formula & space group & theory & ΔEf [eV atom⁻¹] \\
\hline
gold indium hafnium oxide AuInHfO5 & C2/c & r2SCAN & -2.01 \\
Ga4O2(C3N6)(CN2) & Cc & r2SCAN+rVV10 & -0.54 \\
CoSbO4 & P2/c & r2SCAN+U & -1.34 \\
lanthanum scandium niobium sulfide LaSc2NbS6 & P21/m & r2SCAN+rVV10 & -2.00 \\
manganese ruthenium phosphide Mn2RuP & P4/mmm & r2SCAN & -0.27 \\
intermetallic Ti2MnIn & P4/mmm & r2SCAN & -0.20 \\
Fe4Ir & I4/mmm & r2SCAN & -0.12 \\
ScTiSbO6 & P42nm & r2SCAN+rVV10 & -2.86 \\
intermetallic Mn2Al & I4/mmm & r2SCAN & -0.19 \\
manganese silver arsenide Mn5AgAs2 & Amm2 & r2SCAN+rVV10 & -0.20 \\
zinc rhodium oxide ZnRh2O5 & P-1 & r2SCAN & -1.01 \\
lanthanum copper titanium oxide La4CuTi2O11 & Amm2 & HSE06 & -3.07 \\